Computed values

formula  method  remark  σ(E_a) of the defect diffusivity across samples, q = +1, T = 100–400 °C [eV]
H interstitial in 10:1:1 (In:Ga:Zn) amorphous In-Ga-Zn oxide  r2SCAN + transition-state theory  a learned potential made the glass; the activation energy is too high, to judge by measurements  0.14